First-principles data

Q: What does r²SCAN on r²SCAN+rVV10 geometries give for a surface Hf atom (bonded to 6 O, and to Cl of the adsorbate; 1.4 Å below the adsorbate-free surface's top heavy atom; one of 4 alike) beside intact adsorbed HfCl4 on bare monoclinic HfO2(-111) (coverage 0.76 per nm²) (remark: partly dissociated, with a bond stretched by over 18%)?
A: The ground-state Bader charge of Hf is 2.62 e, the Bader charge on Hf in the core-hole state, including the charge of the hole is 2.75 e and the range of initial-state Hf 4f7/2 core-level shifts among like atoms (max − min) is 0.29 eV.